Simulation summary

CrBr$_{2}$ [P4$_{2}$/mnm], (001) facet, 9.4 Å thick by PBEsol+U => largest local spin magnetic moment μ$_{spin}$ 3.696 μ_B
Co$_{2}$Ag$_{3}$Cu [P3m1] by r²SCAN => magnetic moment per atom 0.6 Bohr magnetons per atom
Sc3InAl2N6 [Cm], neutral Al-on-Sc antisite (site 3 of 3), 36-atom cell by HSE => calculated largest energy gap near the Fermi level 2.637 eV, calculated energy gap between occupied and unoccupied states 2.637 eV
LaPdGa$_{2}$Si [Imm2], (100) facet, 12.5 Å thick by r²SCAN => near-Fermi-level density of states (DOS, window half-width ≈ 0.2 eV) 0.366 states/eV per atom
Co$_{2}$Al$_{5}$ [P6$_{3}$/mmc], Ir$_{\mathrm{Co}}$ center (12-fold site), substituted fraction x = 1/8 by r2SCAN+rVV10 => ΔE$_{sub}$ -1.3 eV
ZrSnS$_{4}$ [Pmc2$_{1}$], atomically thin sheet, layer count 1 by rVV10 => cleavage energy E$_{cl}$ 0.3 J/m^2
MoRhCo2 [P3m1] by GGA-PBEsol => near-Fermi-level density of states (DOS, window half-width ≈ 0.2 eV) 1.145 states/eV per atom, Fermi velocity averaged over the Fermi surface 3.106 10⁵ m/s, DOS spin polarization near E$_{F}$ -18.86 %, shear modulus (VRH average) 98.83 GPa, Young's modulus E in the Hill approximation 259.4 GPa, c$_{11}$ 359.7 GPa
Ga5Al3N6As2 [P3m1], neutral N vacancy (site 3 of 6), 48-atom cell, from the pure elements by r²SCAN => defect formation energy 1.3 eV
AgInS$_{2}$ [C2/m] by HSE => calculated E$_{g}$ 2.0 eV [lab value: AgInS2 (chalcopyrite, I-42d): band gap = 1.88 eV (300 K, direct)]
V$_{2}$W$_{3}$C$_{2}$N$_{3}$ [P3m1] by HSE12s => near-Fermi-level density of states (DOS, window half-width ≈ 0.4 eV) 0.159 states/eV per atom
Pd$_{3}$Sb$_{2}$S$_{2}$ [I2$_{1}$3], neutral Va$_{\mathrm{Sb}}$ center, 28-atom simulation cell, with respect to the elemental phases by r²SCAN => defect formation energy 0.5 eV
tetragonal zircon BiVO$_{4}$ [I4$_{1}$/amd], Co$_{\mathrm{Bi}}$ center, 25% Co-doped by r²SCAN => net spin magnetisation per cell 4 μ_B, largest local spin magnetic moment μ$_{spin}$ 2.879 μ_B